DFT results

- HfNi2Si2 (I4/mmm, no. 139), Ag-on-Hf substitution, 1 in 5: hybrid DFT (HSE06) DOS within ~0.4 eV of E_F 0.369 states/eV per atom